formula  space group  system  functional  remark  result
intermetallic TiCo₃(0001) slab  R-3m, No. 166  6.1 Å thick  BEEF-vdW  doubtful  net magnetization 0.73 μ_B/atom
ordered K₀.₆Na₀.₄I(010) slab  Immm, No. 71  13.7 Å thick  r2SCAN  -  E_vac − E_VBM 5.98 eV
Sc₂Ba₂Sb₂P(100) slab  I4/mmm, No. 139  7.4 Å thick  MACE-MPA-0 (machine-learned potential)  -  surface energy 0.64 J m-2
intermetallic NbW₃Mo₈  Cmmm, No. 65  vanadium replacing molybdenum (next to 6 Mo and 2 Nb), 12.5% V doping  r2SCAN  -  N(E) within ~0.4 eV of E_F 0.505 states/eV per atom
ordered Hf₀.₆₂₅Ti₀.₃₇₅C  P1, No. 1  neutral carbon vacancy (site 7 of 8), 48-site supercell, all Δμ = 0 relative to the elemental phases  r2SCAN+SOC  doubtful: it includes the strain energy of another functional's geometry  ΔE_f 0.96 eV
intermetallic Cu₃In  C2/m, No. 12  aluminum replacing indium, 1/8 substitution  PBEsol  -  N(E) within ~0.4 eV of E_F 0.284 states/eV per atom
manganese aluminum silicide (MnAlSi)  I4mm, No. 107  (110) surface plane, 10.6 Å thick  rVV10  -  highest spin magnetic moment among all atomic sites 1.888 Bohr magnetons
La2IrPd3Ga4  P-4m2  neutral Pd-on-La antisite, 30-atom cell  r2SCAN+SOC  -  N(E) within ~0.4 eV of E_F 0.537 states/eV per atom
intermetallic Sc₆Ru₅Co  Immm, No. 71  -  PBEsol  -  bulk modulus B 152 GPa
clinohedrite (CaH₂ZnSiO₅)  -  neutral hydrogen vacancy (site 2 of 2), 40-site supercell, all Δμ = 0 relative to the elemental phases  PBEsol  -  ΔE_f 3.37 eV
tungsten nickel nitride (W₃Ni₂N)  P4₁32, No. 213  oxygen replacing nitrogen, 1/4 substitution  SCAN+rVV10  doubtful: it includes the strain energy of another functional's geometry  substitution energy E_sub -0.37 eV
intermetallic Pt₄Pd₄Zn  I4/mmm, No. 139  -  PET-OMat-S (machine-learned potential)  without LO-TO splitting  top zone-centre optical mode 180 cm⁻¹
BaPt2As2  I4/mmm  neutral Pt-on-As antisite (6-fold site), 30-atom cell  HSE06  -  N(E) within ~0.4 eV of E_F 0.267 states/eV per atom
intermetallic Ti₂Mo₂Rh(110) slab  I4/mmm, No. 139  4.4 Å thick  BEEF-vdW  -  work function Φ 4.42 eV
calcium magnesium sulfide (Ca₅MgS₆)  C2/m, No. 12  indium replacing calcium (site 1 of 3), 20% In doping  r2SCAN  -  net spin magnetic moment per cell 0.969 Bohr magnetons; highest spin magnetic moment among all atomic sites 0.339 Bohr magnetons
lanthanum rhodium antimonide (La₆RhSb₂)  P31m, No. 157  neutral rhodium interstitial, periodic cell with 27 atoms  r2SCAN  -  largest host-atom relaxation distance 1.324 Å
CoPt2Ni3  Cm  (010) surface, 6.6 Å film  HSE06  doubtful  electron spin polarization in an energy window around E_F -10.71 %
SrLi₂AsH(100) slab  Cmcm, No. 63  4.2 Å thick  LDA  doubtful: it includes the strain energy of another functional's geometry  surface energy 0.75 J m-2
intermetallic Fe₂ZnAl  P4/mmm, No. 123  neutral zinc on the aluminum site, periodic cell with 32 atoms  HSE06  -  N(E) within ~0.4 eV of E_F 0.325 states/eV per atom; electron spin polarization in an energy window around E_F -33.93 %; net spin magnetic moment per cell 44.79 Bohr magnetons; highest spin magnetic moment among all atomic sites 3.067 Bohr magnetons
Ga3Al3As4Sb2  Pmm2  neutral Al interstitial, 24-atom cell, from the pure elements  PET-OMat-S (machine-learned potential)  -  ΔE_f 2.14 eV
ordered MgSn₀.₅Si₀.₅N₂  I-42m, No. 121  germanium replacing silicon, 1/5 substitution  HSE06  doubtful: it includes the strain energy of another functional's geometry  substitution energy E_sub 2.39 eV
ordered Cd₀.₈Hg₀.₂S₀.₈Se₀.₂  P1, No. 1  bismuth replacing sulfur (site 4 of 4), 1/12 substitution  PBEsol  doubtful  net spin magnetic moment per cell 0.178 Bohr magnetons; highest spin magnetic moment among all atomic sites 0.035 Bohr magnetons
intermetallic LiTl(110) slab  Pm-3m, No. 221  16.9 Å thick  MACE-MPA-0 (machine-learned potential)  -  surface energy 0.45 J m-2
magnesium ruthenium phosphide (Mg₂Ru₂P)  P4/mbm, No. 127  (100) surface plane, 9.0 Å thick  r2SCAN+SOC  -  N(E) within ~0.2 eV of E_F 0.384 states/eV per atom